Calculated properties

Crystal, Case, Theory, Remark, "Infrared intensity (per cell, field normal to the surface) [km/mol]"
amorphous SiO2 with 4.1 OH per nm², "band of the twist of CH2 bonded to C and Si (mixed with the rock of CH3 bonded to C; the higher in wavenumber of 2 such; one mode per cell) at the reacting site after the step O-H* + O-Si(nPr)Cl2* → (O)2Si(nPr)Cl* + HCl (earlier: Si(nPr)Cl3 binds at O-H and loses Cl as HCl), 1.5 nm² cell", DFT (PBEsol), "not checked against measurements; one small patch, and a learned potential made the glass; the product may have lower forms", 0.0